{"formula": "GaIn4ScN6", "sg": "P3m1", "case": "+1% (0001) biaxial strain", "xc": "LDA", "strain energy per atom [meV atom⁻¹]": 2.088, "mean in-plane stress (negative in compression) [GPa]": 2.474}
{"formula": "ZrHf4Pb5O15", "sg": "Cmm2", "case": "-1% (001) biaxial strain", "xc": "GGA-PBE", "strain energy per atom [meV atom⁻¹]": 2.249, "mean in-plane stress (negative in compression) [GPa]": -2.307}
{"formula": "Pt3TeSe5", "sg": "P3m1", "case": "+1.6% (0001) biaxial strain", "xc": "r2SCAN+D3(BJ)", "strain energy per atom [meV atom⁻¹]": 5.762, "mean in-plane stress (negative in compression) [GPa]": 2.609}
{"formula": "bct tin", "sg": "I4/mmm", "case": "-2.4% (110) biaxial strain", "xc": "GGA-PBEsol", "remark": "doubtful", "strain energy per atom [meV atom⁻¹]": 7.512}
{"formula": "InGa5N6", "sg": "P3m1", "case": "+1% (0001) biaxial strain", "xc": "GFN1-xTB (tight binding)", "strain energy per atom [meV atom⁻¹]": 1.620, "mean in-plane stress (negative in compression) [GPa]": 1.878}
{"formula": "Si4Ge3Sn", "sg": "Pm", "case": "-1.5% (100) biaxial strain", "xc": "GGA-PBE", "strain energy per atom [meV atom⁻¹]": 5.614, "mean in-plane stress (negative in compression) [GPa]": -2.595}
{"formula": "CsW2O6", "sg": "Fd-3m", "case": "-4.5% biaxial strain in the (001) plane, other dimensions held", "xc": "PET-MAD-S 1.6 (machine-learned potential)", "strain energy per atom [meV atom⁻¹]": 61.94, "mean in-plane stress (negative in compression) [GPa]": -16.53}
{"formula": "Sn2TiHfS8", "sg": "C2/m", "case": "+1.5% shear deformation between [100] and [010]", "xc": "MACE-MPA-0+D3(BJ) (machine-learned potential)", "strain energy per atom [meV atom⁻¹]": 0.458, "τ_shear [GPa]": 0.445}
{"formula": "bismuth oxyselenide", "sg": "I4/mmm", "case": "biaxially strained by +1.6% in the (110) plane, cell otherwise fixed", "xc": "SevenNet-0 (machine-learned potential)", "strain energy per atom [meV atom⁻¹]": 5.116, "mean in-plane stress (negative in compression) [GPa]": 2.595}
{"formula": "CoMn4Li7O12", "sg": "C2", "case": "biaxially strained by +2% in the (001) plane, cell otherwise fixed", "xc": "PET-OMat-S (machine-learned potential)", "remark": "not the ground state", "strain energy per atom [meV atom⁻¹]": 7.012, "mean in-plane stress (negative in compression) [GPa]": 6.099}
{"formula": "NbTaLi2O6", "sg": "R3", "case": "-3% uniaxial strain parallel to [11-20]", "xc": "MACE-MPA-0 (machine-learned potential)", "strain energy per atom [meV atom⁻¹]": 5.534, "longitudinal stress in uniaxial tension (+) or compression (−) [GPa]": -5.441}
{"formula": "MoSSe", "sg": "P-6m2", "case": "+3.6% shear strain between [1-100] and [11-20]", "xc": "GFN1-xTB (tight binding)", "strain energy per atom [meV atom⁻¹]": 3.909, "τ_shear [GPa]": 1.835}
{"formula": "AlGa2BN4", "sg": "Pm", "case": "-3% (001) biaxial strain", "xc": "rSCAN", "strain energy per atom [meV atom⁻¹]": 27.33, "mean in-plane stress (negative in compression) [GPa]": -15.25}
{"formula": "zinc sulfide", "sg": "P6_3mc", "case": "+2.25% shear deformation between [1-100] and [0001]", "xc": "GGA-PBE", "strain energy per atom [meV atom⁻¹]": 0.918, "τ_shear [GPa]": 0.648}
{"formula": "Cs2ClBr", "sg": "P4mm", "case": "-0.5% (001) biaxial strain", "xc": "GGA-PBE", "strain energy per atom [meV atom⁻¹]": 0.351, "mean in-plane stress (negative in compression) [GPa]": -0.168}
{"formula": "HgS", "sg": "P63mc", "case": "-0.5% biaxial strain in the (10-10) plane", "xc": "Stillinger-Weber (force field)", "strain energy per atom [meV atom⁻¹]": 0.408, "mean in-plane stress (negative in compression) [GPa]": -0.509}
{"formula": "Rb8SnGeS8", "sg": "F-43m", "case": "+0.5% uniaxial strain along [001]", "xc": "GGA-PBEsol", "strain energy per atom [meV atom⁻¹]": 0.048, "longitudinal stress in uniaxial tension (+) or compression (−) [GPa]": 0.125}
{"formula": "AlGa3In2N6", "sg": "Pm", "case": "+1.5% (001) biaxial strain", "xc": "PET-OMat-S (machine-learned potential)", "strain energy per atom [meV atom⁻¹]": 5.971, "mean in-plane stress (negative in compression) [GPa]": 4.706}
{"formula": "VNbO4", "sg": "Cmmm", "case": "+0.75% uniaxial strain parallel to [001]", "xc": "MACE-MPA-0 (machine-learned potential)", "strain energy per atom [meV atom⁻¹]": 0.516, "longitudinal stress in uniaxial tension (+) or compression (−) [GPa]": 1.874}
{"formula": "ZrTa7C8", "sg": "I4/mmm", "case": "-2.4% biaxial strain in the (001) plane", "xc": "MACE-MPA-0 (machine-learned potential)", "strain energy per atom [meV atom⁻¹]": 35.97, "mean in-plane stress (negative in compression) [GPa]": -22.25}
{"formula": "Si5C7", "sg": "Cm", "case": "-1% (010) biaxial strain", "xc": "SevenNet-l3i5 (machine-learned potential)", "strain energy per atom [meV atom⁻¹]": 1.544, "mean in-plane stress (negative in compression) [GPa]": -2.334}
{"formula": "Sn2Si3", "sg": "Cm", "case": "+1% biaxial strain in the (001) plane", "xc": "PET-OMat-S (machine-learned potential)", "strain energy per atom [meV atom⁻¹]": 1.818, "mean in-plane stress (negative in compression) [GPa]": 1.073}
{"formula": "SnSi5C6", "sg": "R3", "case": "+0.8% (0001) biaxial strain", "xc": "MACE-MPA-0 (machine-learned potential)", "strain energy per atom [meV atom⁻¹]": 2.196, "mean in-plane stress (negative in compression) [GPa]": 3.754}
{"formula": "ZnHgSSe", "sg": "R3m", "case": "+1% uniaxial strain parallel to [0001]", "xc": "GGA-PBEsol", "strain energy per atom [meV atom⁻¹]": 0.566, "longitudinal stress in uniaxial tension (+) or compression (−) [GPa]": 0.814}
{"formula": "W2AlLiO8", "sg": "P2", "case": "-1.5% (100) biaxial strain", "xc": "GGA-PBE", "strain energy per atom [meV atom⁻¹]": 4.571, "mean in-plane stress (negative in compression) [GPa]": -4.322}
{"formula": "In2KCP", "sg": "P4mm", "case": "-1.5% (110) biaxial strain", "xc": "GGA-PBE", "strain energy per atom [meV atom⁻¹]": 3.013, "mean in-plane stress (negative in compression) [GPa]": -1.202}
{"formula": "zinc indate", "sg": "Pnma", "case": "[100] axis strained by +2.4%, remaining dimensions unchanged", "xc": "MACE-MPA-0 (machine-learned potential)", "strain energy per atom [meV atom⁻¹]": 5.366, "longitudinal stress in uniaxial tension (+) or compression (−) [GPa]": 5.252}
{"formula": "Ga5AlAs6", "sg": "P3m1", "case": "-1.6% uniaxial strain along [1-100]", "xc": "PET-OMAD-S (machine-learned potential)", "strain energy per atom [meV atom⁻¹]": 1.743, "longitudinal stress in uniaxial tension (+) or compression (−) [GPa]": -1.550}
{"formula": "MoNb3S8", "sg": "Pmm2", "case": "[001] axis strained by +2%, remaining dimensions unchanged", "xc": "rev-vdW-DF2", "strain energy per atom [meV atom⁻¹]": 3.899, "longitudinal stress in uniaxial tension (+) or compression (−) [GPa]": 3.603}
{"formula": "vanadium dioxide", "sg": "I4/mmm", "case": "+0.5% (100) biaxial strain", "xc": "MACE-MPA-0 (machine-learned potential)", "strain energy per atom [meV atom⁻¹]": 0.212, "mean in-plane stress (negative in compression) [GPa]": 0.289}
{"formula": "HgCdTe2", "sg": "P3m1", "case": "biaxially strained by +1.5% in the (0001) plane, cell otherwise fixed", "xc": "GGA-PBEsol", "strain energy per atom [meV atom⁻¹]": 4.134, "mean in-plane stress (negative in compression) [GPa]": 1.334}
{"formula": "Hf2SrBaO6", "sg": "Imm2", "case": "+3.38% shear deformation between [100] and [010]", "xc": "GGA-PBEsol", "strain energy per atom [meV atom⁻¹]": 4.316, "τ_shear [GPa]": 2.939}